HSE06 run on tetragonal Ba8AgAs5 (space group I-4), neutral Ba-site vacancy (site 2 of 2), pure-element reservoirs, 28-atom supercell (remark: doubtful: it includes the strain energy of another functional's geometry) finished: defect formation energy = 1.99 eV
MACE-MPA-0 (machine-learned potential) run on triclinic W2MoN3 (space group P1), neutral W-site vacancy (site 3 of 3), pure-element reservoirs, 36-atom supercell finished: defect formation energy = -0.08 eV
r2SCAN+D3(BJ) run on monoclinic KH3Cu2S2O10 (space group C2/m), neutral interstitial Cu, pure-element reservoirs, 36-atom supercell finished: defect formation energy = 1.80 eV
HSE06 run on Pb7Se6Te (space group R-3m), neutral Pb vacancy (site 3 of 4), 42-atom cell, from the pure elements (remark: doubtful: it includes the strain energy of another functional's geometry) finished: defect formation energy = 2.56 eV
r2SCAN+SOC run on trigonal Au3CuSn4 (space group P-3m1), neutral Au-site vacancy (site 4 of 4), pure-element reservoirs, 48-atom supercell (remark: doubtful: it includes the strain energy of another functional's geometry) finished: defect formation energy = 0.49 eV
PBEsol run on SnGe2Si3N8 (space group R-3m), neutral Ge-on-Si antisite, 28-atom cell, from the pure elements finished: defect formation energy = 2.52 eV
LDA run on monoclinic Na2CdSnO4 (space group P2/m), neutral antisite Na on the Sn sublattice, pure-element reservoirs, 32-atom supercell (remark: doubtful: it includes the strain energy of another functional's geometry) finished: defect formation energy = 4.69 eV
r²SCAN run on cubic GdAgCu4 (space group F-43m), neutral Cu-site vacancy, pure-element reservoirs, 24-atom supercell finished: defect formation energy = 1.04 eV
HSE06 run on D022 niobium trialuminide, neutral antisite Nb on the Al sublattice (site 2 of 2), Nb-rich limit, 36-atom supercell (remark: doubtful: it includes the strain energy of another functional's geometry) finished: defect formation energy = 1.46 eV
PBEsol run on trigonal Ba2Sr7 (space group P-31m), neutral antisite Ba on the Sr sublattice (next to 2 Ba and 10 Sr), Sr-rich limit, 27-atom supercell finished: defect formation energy = -0.09 eV
PBEsol run on Cd2SnZn2Te5 (space group Cm), neutral Te vacancy (next to 2 Zn), 30-atom cell, from the pure elements finished: defect formation energy = 0.78 eV
r²SCAN run on monoclinic Ge8Si5C3 (space group Cm), neutral C-site vacancy (site 1 of 3), pure-element reservoirs, 48-atom supercell finished: defect formation energy = -0.51 eV
r2SCAN+SOC run on rhombohedral Hf2AsP (space group R3m), neutral Hf-site vacancy (site 2 of 2), pure-element reservoirs, 52-atom supercell (remark: doubtful: it includes the strain energy of another functional's geometry) finished: defect formation energy = 3.46 eV
BEEF-vdW run on monoclinic Mg3Cu8In (space group Cm), neutral Mg-site vacancy (next to 12 Cu, 1 In and 3 Mg), pure-element reservoirs, 36-atom supercell (remark: doubtful: it includes the strain energy of another functional's geometry) finished: defect formation energy = 1.32 eV
PBEsol run on cubic Cs2OsCl6 (caesium hexachloroosmate) (space group Fm-3m), neutral Cl-site vacancy, pure-element reservoirs, 36-atom supercell finished: defect formation energy = 2.38 eV
HSE06 run on rhombohedral Sn3P4 (space group R-3m), neutral P-site vacancy (site 2 of 2), Sn-rich limit, 28-atom supercell (remark: doubtful: it includes the strain energy of another functional's geometry) finished: defect formation energy = 0.54 eV